With r2SCAN+rVV10, we obtain for rhombohedral SnSi5C6 [R3] a reciprocal of the direction-averaged inverse hole effective mass of 0.628 m₀.

With PBEsol+D3(BJ), we obtain for trigonal Pb3STe2 [P3m1] a reciprocal of the direction-averaged inverse hole effective mass of 0.339 m₀.

Calculations on tetragonal Hg3PbTe4 [I-42m] with DFT-PBEsol (remark: doubtful: the gap is so narrow that the bands may be inverted) yield a reciprocal of the direction-averaged inverse hole effective mass of 0.680 m₀.

With r2SCAN+D3(BJ)+SOC, we obtain for monoclinic C28H10F8S4 [P21/c] (remark: doubtful) a reciprocal of the direction-averaged inverse hole effective mass of 1.946 m₀.

Calculations on tetragonal Ba5P2OSe [P4/mmm] with MS1 yield a reciprocal of the direction-averaged inverse hole effective mass of 0.418 m₀.

With rev-vdW-DF2, we obtain for AgC4N3 [Ima2] (at 4 GPa) (remark: doubtful) a reciprocal of the direction-averaged inverse hole effective mass of 2.653 m₀.

Calculations on tetragonal ErSb2O4Cl [P4/mmm] with DFT-PBEsol (remark: doubtful) yield a reciprocal of the direction-averaged inverse hole effective mass of 2.552 m₀.

Calculations on monoclinic Ta2SrAs2O11 [Cm] (on the lattice of SrTa2V2O11) with DFT-PBEsol (remark: doubtful) yield a reciprocal of the direction-averaged inverse hole effective mass of 2.539 m₀.